Formula; Symmetry; Functional; Result
Li2BaMg2Si2; No. 166; r²SCAN; net magnetization 0.00 μ_B/atom
Y2Ni2In; No. 71; r²SCAN; "mass density 6.83 g cm⁻³; E_coh 4.48 eV/atom; N(EF) 0.68 per eV per atom"